DFT results

[r²SCAN] SrZnMnSe₃ [No. 63]: net magnetic moment = 0.00 μB/atom
[r²SCAN+rVV10] Cs₃CuCd₂Br₉ [No. 164]: net magnetic moment = 0.00 μB/atom